Simulation summary

Calculations on Hf2FeNiAs2 [I-42d] with DFT-HSE06 yield a calculated band gap of 1.22 eV. Calculations on Mo3N2 [R-3m] with vdW-DF-cx yield a net magnetic moment of 0.00 μB per atom. With DFT-HSE06, we obtain for HfIrBeGa [F-43m] a calculated band gap of 0.83 eV. With r2SCAN+rVV10, we obtain for Ba3Sr3Ag4Te14 [P-3] a density of 6.00 g/cm³, an energy above competing phases of 25 meV/atom and a cohesive energy of 3.56 eV/atom. Calculations on NaZnBiSb [I4/mmm] with DFT-r2SCAN yield a shear modulus of 12 GPa and a Young's modulus of 31 GPa. With DFT-r2SCAN, we obtain for LiVO3 [C2/c] (remark: without LO-TO splitting) a highest zone-center phonon frequency of 987 cm⁻¹. With r2SCAN+rVV10, we obtain for LiBa2InTe3 [P-3m1] a shear modulus of 18 GPa and a Young's modulus of 44 GPa. Calculations on the (10-11) facet of Ti4SiC3 MAX phase with DFT-r2SCAN yield a surface energy of 2.33 J/m². Calculations on Zn4In2As3I5 [Cmm2] with DFT-HSE06 yield an assured complexity factor of the electrons in HSE06 of 1, an assured density-of-states mass of the electrons in HSE06 of 0.19 mₑ, a least vertical distance from the electrons' band to the next, near its edge, in HSE06, up to 5 eV of 0.29 eV and a mean mass of the heavier carrier in HSE06 of 0.70 mₑ. Calculations on ZnBe3Te4 [P-43m] with DFT-r2SCAN yield a net magnetic moment of 0.00 μB per atom. Calculations on Ga7GeAs3S4 [R3m] with DFT-HSE06 yield a calculated band gap of 0.99 eV. With DFT-r2SCAN, we obtain for Ni3Ge [P63/mmc] a volume of 11.0 Å³ per atom. With r2SCAN+rVV10, we obtain for InAlP2 [P-4m2] a shear modulus of 41 GPa and a Young's modulus of 106 GPa. With Boltzmann transport with scattering in proportion to the density of states (r2SCAN's bands fitted to HSE06's, with spin-orbit coupling), we obtain for Sc2WB6 [R-3m] (temperature: 600, bands: hse06) a Seebeck coefficient without doping at 600 K, with scattering in proportion to the density of states of -33 μV/K. Calculations on MgOs2O6 [C2/m] with DFT-r2SCAN yield a net magnetic moment of 0.00 μB per atom. With DFT-r2SCAN, we obtain for calcite-type scandium borate a mean linear thermal expansion at 300 K in the full quasi-harmonic approximation by r2SCAN of 5.1 10⁻⁶/K and a share of the positive part of the expansion at 300 K that modes with a negative Grüneisen parameter cancel, by r2SCAN of 4 %. In the lab, it shows a linear thermal expansion coefficient of 9.72 10⁻⁶/K (calcite type, along c, 298 K).